{"compound": "Al3Ti", "space_group": "I4/mmm", "system": "randomly placed Ti atoms on Al sites, D022 structure, 12.0 per 100 lattice sites, or 16% of the Al sites, begun with parallel moments", "method": "LDA on PBEsol geometries", "remark": "from only two cells; relaxed without spin", "mean size of an atom's magnetic moment [μB]": 0.00, "largest size of an atom's magnetic moment [μB]": 0.00}
{"compound": "GeH2(GeH3)-H + H2O2 + HCl in water, oxidation at the Ge-H bond (cluster model of germanium)", "system": "3 further explicit waters, etchant at 1 mol/L, its parts already together, one-step oxidation", "method": "PBE0-D3(BJ)/SMD//B3LYP-D4", "remark": "this method missed its lab check", "Gibbs energy of the reactant complex relative to the separated reactants (25 °C) [kJ/mol]": 21.7, "Gibbs energy of the transition state relative to the separated reactants (Ge-O forms, H-O forms, Ge-H breaks and O-O breaks, 25 °C) [kJ/mol]": 106.3, "Gibbs energy of the product complex relative to the separated reactants (25 °C) [kJ/mol]": -356.0}